DFT results

compound	case	theory	remark	result
gaseous CoCl(tmeda)	name: chloro(tetramethylethylenediamine)cobalt	binary-encounter-Bethe (BEB) theory on Hartree-Fock orbitals with an ωB97M-V threshold	not checked against measurements; its ionization threshold is unsure; Hartree-Fock's electronic state may differ from DFT's	peak total electron-impact ionization cross section 25.3 Å²; electron energy at the peak of the ionization cross section 80 eV
clean Al0.5Ga0.5As(110)	reaction AsH3(g) → AsH2* + H* (dissociative adsorption; AsH2 goes to the Ga atom and H to the As atom) at two bonded surface atoms (bare Ga and bare As), 1.36 nm² cell	ωB97M-V//r2SCAN+rVV10	not checked against measurements; one random arrangement of the alloy	adsorption energy before reaction (negative if bound) -0.68 eV; reaction energy (from the separated reactants to the product) -0.71 eV
α-quartz silica	copper at an interstitial site next to a carbon substitutional on oxygen, charge +1, spin 1, about C1 symmetry, nucleus: O with 2 Si at 1.65 to 1.66 Å and 1 Cu at 2.11 Å, 3.56 Å from the atom with the most spin	HSE06	the ground state is unsure	principal ¹⁷O hyperfine value (smallest in size) -2.65 MHz; principal ¹⁷O hyperfine value (middle in size) -3.12 MHz; principal ¹⁷O hyperfine value (largest in size) -7.04 MHz; core-polarization part of the isotropic ¹⁷O hyperfine coupling 0.94 MHz
a-InGaZnO (In:Ga:Zn = 10:1:1)	O atom (bonded to 3 In and 1 Zn at 2.09 to 2.21 Å), sample 1, generated by quenching, no defect introduced	r2SCAN	such values missed their lab check; a learned potential made the glass	quadrupole coupling C_Q of ¹⁷O 2.15 MHz; field-gradient asymmetry η 0.45
gaseous Mo(allyl)2⁻	quartet, anion of: bis(allyl)molybdenum	ωB97X-D3(BJ)	a ground state's spin is unsure	Hirshfeld charge on the Mo atom 0.24 e; Hirshfeld charge on each allyl ligand -0.62 e; Hirshfeld spin population on the Mo atom 2.71; Hirshfeld spin population on each allyl ligand 0.15
aqueous cleavage of the Si-O bond of Si(OH)-O at a corner of the prism Si6O9, on the edge between its two triangles, whose other corners bear H (a cluster model of SiO2) by HF	associative attack at 1 molar etchant, with 3 more water molecules included explicitly	r2SCAN-D4/SMD//B3LYP-D4	this method missed its lab check	Gibbs energy barrier at 25 °C (largest rise from the reactants or any minimum reached first) 59.8 kJ/mol; log10 of the Eyring rate per bond in s⁻¹ (25 °C, 1 mol/L of etchant) 2.3
Rh(hfac)(CO)2 adsorbed on Rh(211)	hfac: hexafluoroacetylacetonate	detailed balance with unit sticking on RPBE//rev-vdW-DF2	the same calculation in rev-vdW-DF2 missed its lab check on binding energies	log10 of the desorption rate constant in s⁻¹ (200 °C) 3.4; log10 of the desorption rate constant in s⁻¹ (300 °C) 5.9; log10 of the desorption rate constant in s⁻¹ (400 °C) 7.7
β-Si3N4(0001) termination carrying 6.0 NH2 + 6.0 NH per nm²	F atom (bonded to Si of the surface; accepting an H bond from N) of reacted MoF6 (split into F5H2MoN (with NH2 from the slab, with no bond to the surface) and F (on Si)), adsorbed at an areal density of 0.67/nm²	PBEsol ΔSCF on r2SCAN+rVV10 geometries	not checked against measurements; other products may be lower	core-level F 1s binding-energy shift (relative to F bonded to Mo in gaseous MoF6) -3.44 eV
gas-phase silylation reaction CuI + Si2H6 → Cu(SiH3) + SiH3I	-	PBE0-D3(BJ)//ωB97X-D3(BJ)	not checked against measurements; the saddle lies below the separated products	activation enthalpy at 298 K (from separated reactants, singlet path) -12.7 kJ/mol
Rh_6 cluster on the clean Ti-terminated TiN(111) surface	non-reacted adsorption configuration	r2SCAN+rVV10	this method missed its lab check; a larger cell may hold a lower, longer shape; the slab's magnetism may be an artefact	energy of the heaped or upright form less the flat-lying form 3.70 eV
indium-doped wurtzite Al0.83Sc0.17N (16.7% of cation sites)	fully relaxed, single Al32Sc8In8N48 SQS, single domain	PBEsol	the same calculation in r2SCAN+rVV10 missed its lab check	piezoelectric constant d33 10.6 pm/V; piezoelectric constant d31 -4.4 pm/V; piezoelectric constant d15 -4.2 pm/V; piezoelectric constant d33,f of a clamped film (along c) 6.65 pm/V
aluminum nitride	sulfur substitutional on nitrogen, net charge +1 e	r2SCAN	-	on-site force constant of S (softest direction) 17.8 eV/Å²; on-site force constant of S (intermediate direction) 19.3 eV/Å²; on-site force constant of S (stiffest direction) 19.3 eV/Å²
Gd-doped tetragonal (P42/nmc) HfO2 with Gd on 6.25% of cation sites and compensating vacancies on 1.56% of O sites	epitaxial constraint: polar phase (001), biaxial strain -2%, orientation of lowest energy for this phase, 1 SQS, Hf30Gd2O63	r2SCAN+rVV10	not checked against measurements	mean optical permittivity 4.74
pair of neutral Li and F atoms in vacuum	lowest state found, head-on (180° c.m. scattering), c.m. energies	scalar-relativistic LDA	not checked against measurements	distance of closest approach (at 1 eV) 0.997 Å; distance of closest approach (at 3 eV) 0.958 Å; distance of closest approach (at 10 eV) 0.861 Å; distance of closest approach (at 30 eV) 0.704 Å; distance of closest approach (at 100 eV) 0.4555 Å; distance of closest approach (at 300 eV) 0.2929 Å
gas-phase reaction Zn(C2H5)(hfac) → ZnH(hfac) + C2H4	hfac: hexafluoroacetylacetonate	CCSD(T)//PBE0-D3(BJ)	the same calculation in ωB97M-V missed its lab check	reaction enthalpy at 298 K 102.9 kJ/mol
reaction HF + SiF(OH)2(SiH3) → SiF2(OH)2 + SiH4 in aqueous solution	undissociated species, c = 1 mol/L, pure H2O as implicit solvent only	r2SCAN-D4/SMD//B3LYP-D4	checked against only a few measurements; the continuum hydrates HF too weakly	Gibbs energy of reaction at 25 °C -155.6 kJ/mol